First-principles data

Formula  Symmetry  Method  Result
rock-salt barium monoselenide  Fm-3m  r2SCAN+rVV10  barium 5p occupation number per atom 6.0; centre of gravity of the occupied Ba 5p states with respect to the top of the valence band -11.92 eV; selenium 4p occupation number per atom 5.5; centre of gravity of the occupied Se 4p states with respect to the top of the valence band -0.83 eV
Ti3Zn  Pm-3n  r2SCAN meta-GGA  D(EF) 0.94 per eV per atom
Hf2Rh9Sn  P4/mmm  r2SCAN meta-GGA  maximum ρλ over the transport axes 14.7 ×10⁻¹⁶ Ω m²
MgZnMnF6  P-31c  HSE06 hybrid DFT  calculated band gap Eg 5.3 eV
molybdenum(VI) fluoride  Pnma  r2SCAN+rVV10  electron mass parallel to the b-axis 14 m_0; electron effective mass along a 17 m_0; electron m* (∥ c) 19 m_0
Cs3RhI6  C2/m  r2SCAN+rVV10  energy above the convex hull 79 meV per atom; cohesive energy of the solid 2.83 eV per atom; ρ_calc 4.60 g/cc; ΔEf with SOC -1.135 eV per atom
MgCl2·4H2O  Pbcn  r2SCAN+rVV10  effective hole mass parallel to a 2.4 m_0; hole effective mass along the c axis 14 m_0; mh* along b 40 m_0
Pd5GaAs  P4/mmm  r2SCAN meta-GGA  V/N 15 A^3/atom
Na2CaPaS4  P2/m  r2SCAN shifted to the HSE06 gap  refractive index at 36° from [001] at a wavelength of 589 nm 2.12; RI at 589 nm (along b) 2.24; refractive index at 589 nm in a direction 17° from the a axis 2.31
Mg2CuGa2  C2/m  r2SCAN meta-GGA  ΔEf -0.2 eV per atom
Mn3Rh3Se8  R-3m  r2SCAN meta-GGA  mean atoms-in-molecules (AIM) charge on Mn 1.12 e; mean atoms-in-molecules (AIM) charge on Rh 0.39 e; mean atoms-in-molecules (AIM) charge on Se -0.57 e
Zr3Ta3FeGa2  P-62m  r2SCAN meta-GGA  Zr-4d N(EF) per eV per Zr atom 0.74; Ta-5d N(EF) per eV per Ta atom 0.79; Fe-3d N(EF) per eV per Fe atom 0.63; Ga-4s N(EF) per eV per Ga atom 0.009; Ga-4p N(EF) per eV per Ga atom 0.22